- trigonal ZrSnPtSe6 [P3m1, no. 156]: LDA density of states within about 0.2 eV of the Fermi energy 0.177 states/eV per atom
- tetragonal LaFeGe3 [I4mm, no. 107]: r²SCAN density of states within about 0.2 eV of the Fermi energy 0.483 states/eV per atom
- monoclinic SnReS4 [C2/m, no. 12], 4 GPa: HSE06 density of states within about 0.2 eV of the Fermi energy 0.311 states/eV per atom, near-EF spin polarization 1.34 %, max. atomic spin moment ms 0.999 Bohr magnetons
- tetragonal Pt2Cu3Al5 [P4/mmm, no. 123], +2.4% uniaxial deformation along [110]: HSE06 density of states within about 0.2 eV of the Fermi energy 0.211 states/eV per atom
- cubic Pt7Ni [Fm-3m, no. 225], -1% uniaxial deformation along [111]: mBEEF density of states within about 0.2 eV of the Fermi energy 1.488 states/eV per atom, near-EF spin polarization -27.83 %, max. atomic spin moment ms 1.156 Bohr magnetons
- tetragonal Hf2CuAs4 [P-4m2, no. 115]: PBEsol density of states within about 0.2 eV of the Fermi energy 0.218 states/eV per atom
- Ni3AuIn2 [P6/mmm], -0.8% biaxial strain in the (0001) plane: LDA density of states within about 0.2 eV of the Fermi energy 0.766 states/eV per atom, energy relative to the unstrained structure 2.030 meV/atom, avg. in-plane stress (+ = tension) -2.494 GPa
- tetragonal BaRh2B2 [I4/mmm, no. 139]: HSE06 density of states within about 0.2 eV of the Fermi energy 0.152 states/eV per atom